DFT results

We ran DFT-HSE06 on NH₄Cu(HSeO₃)₂Cl (Pnma) and found that its size of the largest magnetic moment inside any copper atomic sphere is 0.76 Bohr magnetons.
When FeH₂C₈O₈F₁₂ (P1̄) is calculated with r²SCAN+U+rVV10, the V_zz(Fe) is 17.3 ×10²¹ V/m² and the EFG asymmetry (Fe) is 0.02.